First-principles data

formula & symmetry & method & remark & S-wave velocity of the polycrystalline material [km/s] & elastic-constant Debye temperature TD [K] \\
\hline
Al2 Ga1 La3 Y3 Zn3 & Imm2 & MACE-MPA-0 (machine-learned potential) & - & 2.275 & 257.6 \\
Ag2 Al2 S3 Se1 & C2 & DFT-PBEsol & - & 2.149 & 259.6 \\
Al1 Mo1 Rh1 & I4mm & hybrid DFT (HSE06) & - & 3.812 & 524.0 \\
NiGe2 & Pnnm & DFT-PBEsol & - & 2.802 & 376.8 \\
Au2 Ba1 I2 O4 Sr3 & Cm & MACE-MPA-0 (machine-learned potential) & - & 1.505 & 168.8 \\
Hg3SSe2 & C2/c & DFT-PBEsol & - & 1.164 & 131.2 \\
Al4 As3 Bi2 In1 & Imm2 & DFT (r2SCAN) & - & 2.502 & 274.8 \\
Ag2 Ba1 Hf1 S3 Se1 & P1 & PET-OMat-S+D3(BJ) (machine-learned potential) & - & 1.371 & 157.1 \\
Ge2 Pb1 Si5 & Pmm2 & hybrid DFT (HSE06) & - & 3.489 & 405.2 \\
Al2 As1 B1 P2 & P3m1 & DFT-PBEsol & - & 4.239 & 533.1 \\
Hg1 Pb3 Se1 Te3 & Amm2 & HISS & - & 1.403 & 144.3 \\
Al3 Ir2 Mn1 & P4/mmm & hybrid DFT (HSE06) & doubtful: it relaxed to a cell whose proportions differ from the given one's by over 8% & 3.053 & 418.8 \\